Calculated properties

vacuum-separated HfO2 (001) slab containing 6 cation planes and constructed from the non-centrosymmetric orthorhombic structure (space group Pca2_1), polar axis c, 1×2 cell, with 2 × (OH⁻ added on the positive face and H⁺ added on the negative face), doped with 1 La for Hf and 1 F for O per 52 Å² cell, dopants in the middle layers by r2SCAN+rVV10 (remark: not checked against measurements) → solution energy (taking up hexagonal La2O3 and HF and giving off monoclinic HfO2 and H2O) -0.883 eV per La